{"formula": "silver diffusion along the CSL heterointerface of Cu(111) and Ru(0001)", "case": "13:12 coincidence cell, rotation angle 16.1°, Ru strained by -2.7% and -2.7%", "xc": "RPBE", "remark": "the same calculation in r2SCAN missed its lab check; an idealized interface", "migration barrier of the pair of substitutional Ag and a vacancy on Cu sites (along [-101]) [eV]": 0.72, "migration barrier of the pair of substitutional Ag and a vacancy on Cu sites (along [1-21]) [eV]": 0.72}
{"formula": "amorphous InGaZnO4 surface carrying 6.9 × 10¹⁴ OH/cm²", "case": "band of the twist of CH2 bonded to C and O (3 modes per cell) at the reacting site after the step O-H* + Si(OEt)4 → O-Si(OEt)3* + EtOH, simulation cell of 1.2 nm²", "xc": "r2SCAN+rVV10", "remark": "such values missed their lab check in r2SCAN+rVV10; one small patch, and a learned potential made the glass; the product may have lower forms", "harmonic wavenumber (intensity-weighted mean) [cm-1]": 1315}
{"formula": "FE Hf0.5Zr0.5O2(111) (Pca2_1) between (111)-oriented rhodium plates with no voltage across them", "case": "6 cation planes thick, ordered alloy, fcc Rh strained to fit the film, abrupt single-domain model, polarization counted from cubic fluorite, with 1/2 O added and 1/2 H added for each outermost cation at its top interface, polarized away from the top interface", "xc": "LDA on r2SCAN+rVV10 geometries", "remark": "not checked against measurements", "out-of-plane electric field in the film (negative if it opposes the polarization) [MV/cm]": -0.5}
{"formula": "Ti(CH3)2Cp2 adsorbed on Si/Ti-terminated Ti5Si3(0001)", "xc": "rev-vdW-DF2", "remark": "this method missed its lab check on binding energies; the program warned about an electronic state", "harmonic free energy of adsorption at 10 Pa (200 °C) [eV]": -0.45, "harmonic free energy of adsorption at 10 Pa (300 °C) [eV]": -0.17, "harmonic free energy of adsorption at 10 Pa (400 °C) [eV]": 0.12}
{"formula": "a-In–Ga–Zn–O with cation ratio In:Ga:Zn = 1:3:2", "case": "O atom (bonded to 1 In and 2 Ga; 2.96 Å from the defect) at an O vacancy holding one H (charge -1; as H on metal; the missing O was bonded to 2 Ga and 1 Zn; nearest metals Ga at 1.6 Å, Zn at 1.7 Å, Ga at 1.9 Å, Ga at 2.9 Å and Zn at 3.4 Å)", "xc": "LAK on r2SCAN geometries", "remark": "such values missed their lab check; a learned potential made the glass; it may ionize in a larger cell; metals trap two of the electrons, and in HSE06 such forms are almost never as stable as charge +1", "quadrupole coupling C_Q of ¹⁷O [MHz]": 4.25}
{"formula": "gaseous SiCl(NH3)", "case": "name: amminechlorosilicon", "xc": "binary-encounter-Bethe (BEB) theory on G0W0 levels//ωB97X-D3(BJ)", "remark": "not checked against measurements", "total electron-impact ionization cross section at 8 eV [Å²]": 0.488, "total electron-impact ionization cross section at 10 eV [Å²]": 1.15, "total electron-impact ionization cross section at 12 eV [Å²]": 2.14, "total electron-impact ionization cross section at 15 eV [Å²]": 3.94, "total electron-impact ionization cross section at 20 eV [Å²]": 6.41, "total electron-impact ionization cross section at 30 eV [Å²]": 9.51}
{"formula": "non-crystalline HfO2 carrying 6.7 OH per nm² of surface", "case": "C atom (in a molecule with no bond to the surface; bonded to 3 H and C; one of 2 alike) of intact adsorbed 3-hexyne, coverage 0.84 × 10¹⁴ cm⁻²", "xc": "r2SCAN on r2SCAN+rVV10 geometries", "remark": "one small patch, and a learned potential made the glass", "Bader charge of C (ground state) [e]": 0.09, "Bader charge of C (with the core hole, counting its charge) [e]": -1.09, "adsorbate's gain of Bader electrons with the core hole (which overstates the charge transfer)": 0.08, "range of the initial-state C 1s shifts over the like atoms (highest less lowest) [eV]": 0.28}
{"formula": "Al on Hf's site near the interface of amorphous HfO2 on amorphous InGaZn4O7", "case": "1.0 Å into the amorphous HfO2 from interface 1, at a site bonded to 5 O", "xc": "TASK", "remark": "one site in one model; shallow levels aren't counted", "stable charge with the Fermi level at the VBM of amorphous InGaZn4O7 [e]": 1, "stable charge with the Fermi level at the CBM of amorphous InGaZn4O7 [e]": -1}
{"formula": "iridium thermal ALD on an Ir(111) substrate with [Ir(hfac)(CO)2] as precursor and NH3 and H2 as first and second co-reactants", "case": "doses: 10 Pa for 2 s then 100 Pa for 10 s then 100 Pa for 10 s, with 5 s purges, hfac: hexafluoroacetylacetonate", "xc": "a mean-field microkinetic model on r2SCAN+rVV10//rev-vdW-DF2 (worse than guessing on published processes)", "remark": "this model missed its lab check; the model has no sink for the precursor's carbon, so any that stays limits growth; self-limited growth", "net Ir growth per cycle (200 °C) [atoms/nm²]": 0.40, "net Ir growth per cycle (300 °C) [atoms/nm²]": 2.8, "net Ir growth per cycle (400 °C) [atoms/nm²]": 3.6}
{"formula": "amorphous In-Zn oxide (In:Zn = 1:1)", "case": "Zn atom (bonded to 4 O; 2.49 Å from the defect) at interstitial H (charge +1; as a hydroxyl; nearest metals Zn at 2.5 Å, Zn at 2.5 Å, Zn at 2.5 Å, In at 2.7 Å and In at 2.8 Å)", "xc": "r2SCAN", "remark": "such values missed their lab check; a learned potential made the glass; includes a lasting rearrangement of the glass", "quadrupole coupling C_Q of ⁶⁷Zn [MHz]": 13.5, "field-gradient asymmetry η": 0.22}
{"formula": "gas-phase formation of SiH2ClSCH3 and HCl from SiH2Cl2 and CH3SH by protonolysis", "xc": "PBE0-D3(BJ)//ωB97X-D3(BJ)", "remark": "the same calculation in ωB97M-V missed its lab check on activation energies; part of the path wasn't followed, so the barrier may be higher", "activation enthalpy at 298 K (from separated reactants, singlet path) [kJ/mol]": 75.2}
{"formula": "the gas-phase ion-pair formation e⁻ + SbH(iPr)2 → SbH(iPr)⁻ + iPr⁺ + e⁻", "xc": "CCSD(T)//ωB97X-D3(BJ)", "remark": "not checked against measurements", "thermochemical threshold energy at 0 K [eV]": 8.40}
{"formula": "hydroxylated wurtzite ZnO(0001) (5.6 bridging OH/nm²)", "case": "surface Zn atom (bonded to 3 O, and to N of the adsorbate; 1.2 Å below the adsorbate-free surface's top heavy atom) beside intact adsorbed NH3, coverage 0.92 × 10¹⁴ cm⁻²", "xc": "HSE06 ΔSCF on r2SCAN+rVV10 geometries", "remark": "the slab has an unscreened polarization field; the slab's own field lowers the top's lines by roughly 0.2 eV against the substrate's; a bond of the surface opens", "core-level Zn 2p3/2 binding-energy shift (relative to the substrate's own line) [eV]": 0.50}
{"formula": "reaction Si3H8* → SiH3SiH2* + SiH3* on Ni/Si-terminated NiSi(111) precovered with 1.9 Me-amd per nm²", "case": "1.54 nm² cell, Me-amd: N,N'-dimethylacetamidinate", "xc": "harmonic transition-state theory on r2SCAN+rVV10//rev-vdW-DF2", "remark": "the same calculation in rev-vdW-DF2 missed its lab check on clean surfaces' barriers; the layer rearranges into a higher form than its reference, and a lower one may exist; the search may have missed a lower arrangement of the layer; the barrier may be far too high, as the top wasn't joined to the reactant; no saddle, as the path falls straight to the products", "log10 of the backward rate constant in s⁻¹ (300 °C, per site at unit coverages)": -3.9, "log10 of the reaction probability per collision from the gas (300 °C, if the layer doesn't block it)": -6.8}
{"formula": "Cl adsorbed on clean In0.5Ga0.5As(110), coverage 1.4 nm⁻²", "case": "cell area 1.46 nm²", "xc": "r2SCAN+rVV10", "remark": "a rebuilt layer, which a real surface needn't reach; the alloy is an ordered stand-in", "mean Bader charge before the modification (surface Ga bonded to 1 Cl of the added atoms) [e]": 0.70, "mean Bader charge after the modification (surface Ga bonded to 1 Cl of the added atoms) [e]": 0.93, "mean length of the intact back bonds to As before the modification (surface Ga bonded to 1 Cl of the added atoms) [Å]": 2.453, "mean length of the intact back bonds to As after the modification (surface Ga bonded to 1 Cl of the added atoms) [Å]": 2.497}
{"formula": "AlAs", "sg": "F-43m", "case": "substitutional C on the As site at the As-core 90° Shockley partial, Burgers vector 1/6⟨112⟩, line along ⟨110⟩, glide plane (111), core structure: glide set, with the double-period reconstruction, one defect per 16.1 Å of line", "xc": "HSE06 on r2SCAN geometries", "remark": "the same calculation in r2SCAN missed its lab check in Si; includes the potential of a charged line, which depends on the cell", "binding energy to the dislocation (positive if they attract, Fermi level 0.77 eV above the valence band) [eV]": 0.98, "binding energy to the dislocation (positive if they attract, Fermi level 1.45 eV above the valence band) [eV]": 0.98}
{"formula": "amorphous In-Ga-Zn oxide (In:Ga:Zn = 1:3:6)", "case": "O atom (bonded to 1 In and 3 Zn; 2.63 Å from the defect) at an O vacancy holding two H (charge 0; as two H on metals; the missing O was bonded to 3 In and 1 Zn; nearest metals Zn at 2.3 Å, In at 2.3 Å, In at 2.4 Å, In at 2.5 Å and In at 3.0 Å)", "xc": "r2SCAN", "remark": "such values missed their lab check; a learned potential made the glass", "quadrupole coupling C_Q of ¹⁷O [MHz]": -2.68, "field-gradient asymmetry η": 0.53}
{"formula": "gaseous Co(CO)(NO)(PF3)", "case": "name: carbonyl(nitrosyl)(trifluorophosphine)cobalt", "xc": "G0W0@ωB97X-D3(BJ)//ωB97X-D3(BJ)", "remark": "not checked against measurements; spin-contaminated", "binding energy of occupied level 7 (counted from the highest, with levels of like energy grouped) [eV]": 9.9, "binding energy of occupied level 8 (counted from the highest, with levels of like energy grouped) [eV]": 10.4, "binding energy of occupied level 9 (counted from the highest, with levels of like energy grouped) [eV]": 13.4, "binding energy of occupied level 10 (counted from the highest, with levels of like energy grouped) [eV]": 13.6, "binding energy of occupied level 11 (counted from the highest, with levels of like energy grouped) [eV]": 14.9, "binding energy of occupied level 12 (counted from the highest, with levels of like energy grouped) [eV]": 15.8}
{"formula": "monoclinic (P21/c) ZrO2 with Ga on 9.38% of the cation sites and V on 9.38% of the cation sites", "case": "stress-free, one quasi-random Zr26Ga3V3O64 cell", "xc": "r2SCAN", "remark": "not checked against measurements; the polar phase is strongly distorted", "energy relative to the polar Pca21 phase [meV per formula unit]": -41.0}
{"formula": "zinc-blende SiGe", "sg": "F-43m", "case": "Cr on Si's site, an ordered alloy, charge -1, spin 3/2, about C3v symmetry, nucleus: Ge with 4 Si at 2.40 to 2.41 Å, 6.06 Å from the atom with the most spin, mean of 6 alike", "xc": "PBEsol on HSE06 geometries", "remark": "may be spin-contaminated", "net spin on the atom (in its Voronoi cell) [electrons]": -0.009}
{"formula": "β-phase Si3N4(0001) at coverages of 6.0 OH nm⁻² and 6.0 NH nm⁻²", "case": "reaction O-H* + WF6 → O-WF5* + HF (first ligand exchange), simulation cell of area 1.50 nm²", "xc": "rev-vdW-DF2//r2SCAN+rVV10", "remark": "r2SCAN+rVV10 missed its lab check on barriers; a lower path may exist; other bonds change too", "activation barrier (from the adsorbed state) [eV]": 1.07, "overall barrier (largest rise from any state to a later one, desorption included) [eV]": 1.07}
{"formula": "the gas-phase ligand exchange Ni(acac)2 + SiH2I2 → Ni(acac)I + SiH2IOC(CH3)(CHC(CH3)(O))", "case": "acac: acetylacetonate", "xc": "ωB97X-D3(BJ)", "Ni-I distance (new bond in the first product) [Å]": 2.43, "Ni-I Mayer bond order (new bond in the first product)": 1.11, "Hirshfeld charge on the Ni in the first product [e]": 0.36, "Si-O distance (new bond in the second product) [Å]": 1.72, "Si-O Mayer bond order (new bond in the second product)": 1.44, "Hirshfeld charge on the Si in the second product [e]": 0.33}
{"formula": "carbon dangling bond back-bonded to three silicon atoms near the interface of SiO2 on the polar basal faces of 4H-SiC (model #2)", "case": "0.8 Å into the 4H-SiC from interface 2, the C face, (000-1), of 4H-SiC against SiO2, total charge 0, reaction: C• + H2 → C-H + H", "xc": "LC-ωPBE", "remark": "one path at one site in one model; the start is hardly a minimum; the same calculation in HSE06 missed its lab check", "energy of the initial state relative to the neutral dangling bond alone and H2 in the gas [eV]": 0.99}
{"formula": "CH3CC on the θ-CuAl2(101) surface terminated by Al and Cu", "xc": "r2SCAN+rVV10//rev-vdW-DF2", "remark": "the same calculation in rev-vdW-DF2 missed its lab check", "formation energy (against CH4(g) and H2(g)) [eV]": 4.19}